Within r2SCAN+rVV10, one N2 molecule in amorphous phase of Nb2O5 (at one cell's bottleneck, in a ring of 7 Nb and 7 O atoms, centred 1.93 Å from the nearest atom of the undisturbed glass, closest contact N to O 2.31 Å, at the transition state) (remark: a learned potential made the glass; bonds of the glass change) is found to have a Bader charge of the molecule of -0.05 e, a bond length in the molecule of 1.111 Å, a largest displacement of an atom of the glass of 0.49 Å and a strain energy of the glass of 0.87 eV.
One H2 molecule in amorphous phase of Y2Si2O7 (site of lowest insertion energy in one supercell, nearest atom of the unperturbed glass 2.44 Å from its center, tightest contact H–O 2.24 Å, thermal motion neglected) was studied in r2SCAN+rVV10 (remark: a learned potential made the glass), where its Bader charge of the molecule equals 0.00 e, its bond length in the molecule equals 0.754 Å, its largest displacement of an atom of the glass equals 0.16 Å and its strain energy of the glass equals 0.04 eV.
Within r2SCAN+rVV10, one CO2 molecule in borosilicate glass with four B to 15 Si (modelled as Si30B8O72) (at one cell's bottleneck, in a ring of 6 Si, 1 B and 7 O atoms, centred 1.88 Å from the nearest atom of the undisturbed glass, closest contact C to O 2.43 Å, at the transition state) (remark: the glass is a bond-switching model) is found to have a Bader charge of the molecule of -0.04 e, a longest bond length in the molecule of 1.169 Å, a largest displacement of an atom of the glass of 0.58 Å and a strain energy of the glass of 0.59 eV.
Within r2SCAN+rVV10, one H2 molecule in amorphous phase of Y2O3 (site of lowest insertion energy in one supercell, nearest atom of the unperturbed glass 2.44 Å from its center, tightest contact H–O 2.10 Å, thermal motion neglected) (remark: a learned potential made the glass; for the intact gas, which may also react with the glass) is found to have a Bader charge of the molecule of -0.07 e, a bond length in the molecule of 0.768 Å, a largest displacement of an atom of the glass of 0.05 Å and a strain energy of the glass of 0.02 eV.
One triplet O2 molecule in amorphous phase of As2Se3 (saddle-point configuration at one amorphous cell's bottleneck, nearest atom 1.95 Å from the bottleneck center in the gas-free matrix, minimum penetrant–matrix distance O–As 2.74 Å) was studied in r2SCAN+rVV10 (remark: a learned potential made the glass; the search can miss sites where the gas takes an electron or reacts; the top is approximate, as no saddle converged), where its Bader charge of the molecule equals -0.21 e, its share of the free molecule's spin that stays on it equals 0.90, its bond length in the molecule equals 1.242 Å, its largest displacement of an atom of the glass equals 1.20 Å and its strain energy of the glass equals 0.60 eV.
Within r2SCAN+rVV10, one N2 molecule in amorphous phase of CaMgSi2O6 (site of lowest insertion energy in one supercell, nearest atom of the unperturbed glass 2.45 Å from its center, tightest contact N–O 2.63 Å, thermal motion neglected) (remark: a learned potential made the glass) is found to have a Bader charge of the molecule of -0.06 e, a bond length in the molecule of 1.113 Å, a largest displacement of an atom of the glass of 0.29 Å and a strain energy of the glass of 0.17 eV.
One N2 molecule in amorphous phase of GeSe (site of lowest insertion energy in one supercell, nearest atom of the unperturbed glass 2.8 Å from its center, tightest contact N–Se 2.94 Å, thermal motion neglected) was studied in r2SCAN+rVV10 (remark: a learned potential made the glass), where its Bader charge of the molecule equals -0.11 e, its bond length in the molecule equals 1.116 Å, its largest displacement of an atom of the glass equals 0.35 Å and its strain energy of the glass equals 0.15 eV.
Within r2SCAN+rVV10, one NH3 molecule in silicon-rich amorphous SiN:H containing 13 at.% hydrogen (modeled as Si52N56H16) (site of lowest insertion energy in one supercell, nearest atom of the unperturbed glass 1.14 Å from its center, tightest contact H–N 1.72 Å, thermal motion neglected) (remark: the glass is a bond-switching model; bonds of the glass change; for the intact gas, which may also react with the glass) is found to have a Bader charge of the molecule of -0.07 e, a longest bond length in the molecule of 1.077 Å, a largest displacement of an atom of the glass of 1.38 Å, a strain energy of the glass of 3.41 eV and a strain energy that stays once the gas is removed of 0.76 eV.
Within r2SCAN+rVV10, one NO molecule in SiOCN (amorphous, 11 at% H, model formula Si40O40N18C10H14) (at one cell's bottleneck, in a ring of 8 Si, 2 C, 1 N and 5 O atoms, centred 1.96 Å from the nearest atom of the undisturbed glass, closest contact N to H 2.33 Å, at the transition state) (remark: the glass is a bond-switching model; the search can miss sites where the gas takes an electron or reacts) is found to have a Bader charge of the molecule of -0.07 e, a share of the free molecule's spin that stays on it of 0.96, a bond length in the molecule of 1.170 Å, a largest displacement of an atom of the glass of 1.41 Å and a strain energy of the glass of 0.43 eV.
One CO2 molecule in amorphous phase of GeS2 (site of lowest insertion energy in one supercell, nearest atom of the unperturbed glass 3.4 Å from its center, tightest contact O–S 3.19 Å, thermal motion neglected) was studied in r2SCAN+rVV10 (remark: a learned potential made the glass), where its Bader charge of the molecule equals -0.04 e, its longest bond length in the molecule equals 1.171 Å, its largest displacement of an atom of the glass equals 0.04 Å and its strain energy of the glass equals 0.00 eV.
Within r2SCAN+rVV10, one NO molecule in SiO2 (amorphous, Si:OH = 6:1, model formula Si36O75H6) (site of lowest insertion energy in one supercell, nearest atom of the unperturbed glass 3.09 Å from its center, tightest contact N–H 2.79 Å, thermal motion neglected) (remark: the glass is a bond-switching model; the search can miss sites where the gas takes an electron or reacts) is found to have a Bader charge of the molecule of -0.01 e, a share of the free molecule's spin that stays on it of 0.99, a bond length in the molecule of 1.166 Å, a largest displacement of an atom of the glass of 0.09 Å and a strain energy of the glass of 0.00 eV.
Within r2SCAN+rVV10, one Cl2 molecule in normal-density SiO2 continuous random network generated by bond switching (site of lowest insertion energy in one supercell, nearest atom of the unperturbed glass 3.1 Å from its center, tightest contact Cl–O 2.68 Å, thermal motion neglected) (remark: the glass is a bond-switching model) is found to have a Bader charge of the molecule of -0.01 e, a bond length in the molecule of 1.986 Å, a largest displacement of an atom of the glass of 0.06 Å and a strain energy of the glass of 0.01 eV.
Within r2SCAN+rVV10, one H2O molecule in amorphous phase of Na2Si2O5 (site of lowest insertion energy in one supercell, nearest atom of the unperturbed glass 2.34 Å from its center, tightest contact H–O 1.58 Å, thermal motion neglected) (remark: a learned potential made the glass; for the intact gas, which may also react with the glass) is found to have a Bader charge of the molecule of -0.09 e, a longest bond length in the molecule of 1.008 Å, a largest displacement of an atom of the glass of 0.23 Å and a strain energy of the glass of 0.19 eV.
One H2O molecule in amorphous phase of La2Hf2O7 (site of lowest insertion energy in one supercell, nearest atom of the unperturbed glass 2.28 Å from its center, tightest contact H–O 1.76 Å, thermal motion neglected) was studied in r2SCAN+rVV10 (remark: a learned potential made the glass; bonds of the glass change; for the intact gas, which may also react with the glass; the energy may include a settling of the glass; a lower site may be missing), where its Bader charge of the molecule equals -0.06 e, its longest bond length in the molecule equals 1.002 Å, its largest displacement of an atom of the glass equals 0.56 Å and its strain energy of the glass equals 0.52 eV.
Within r2SCAN+rVV10, one N2 molecule in amorphous phase of WO3 (saddle-point configuration at one amorphous cell's bottleneck, nearest atom 2.89 Å from the bottleneck center in the gas-free matrix, minimum penetrant–matrix distance N–O 3.00 Å) (remark: a learned potential made the glass; its cells are open ones, with large voids; what the saddle joins is unconfirmed; a lower path may be missing; the top is approximate, as no saddle converged) is found to have a Bader charge of the molecule of 0.00 e, a bond length in the molecule of 1.111 Å, a largest displacement of an atom of the glass of 0.12 Å and a strain energy of the glass of 0.01 eV.
Within r2SCAN+rVV10, one triplet O2 molecule in amorphous Al2O3 (at one cell's bottleneck, centred 1.2 Å from the nearest atom of the undisturbed glass, closest contact O to Al 2.02 Å, at the transition state) (remark: a learned potential made the glass; bonds of the glass change; the search can miss sites where the gas takes an electron or reacts; for the intact gas, which may also react with the glass; what the saddle joins is unconfirmed; the barrier is only a lower bound for its path; the gas is partly an ion, which semilocal DFT favours; some of the gas's spin passes to the glass; a lower path may be missing) is found to have a Bader charge of the molecule of -0.61 e, a share of the free molecule's spin that stays on it of 0.70, a bond length in the molecule of 1.307 Å, a largest displacement of an atom of the glass of 1.21 Å, a strain energy of the glass of 4.03 eV and a strain energy that stays once the gas is removed of 0.37 eV.